Calculated properties

Q: What does a mean-field microkinetic model on optB88-vdW//rev-vdW-DF2 (worse than guessing on published processes) give for thermal atomic layer deposition of ScSi on the Sc/Si-terminated ScSi(010) surface (axes c < a < b) using ScCl3, followed by SiCl4 and then H2 (doses: 10 Pa for 2 s then 100 Pa for 10 s then 100 Pa for 10 s, with 5 s purges) (remark: this model missed its lab check; the model has no silicide that is richer in Si; some by-products' volatility is assumed; saturation is unsure, as dense layers rebuild the surface; no growth of ScSi; that may be false, as this functional puts deposition too far uphill)?
A: The net GPC (Sc, 400 °C) is 0.00 atoms/nm² and the net GPC (Si, 400 °C) is 0.00 atoms/nm².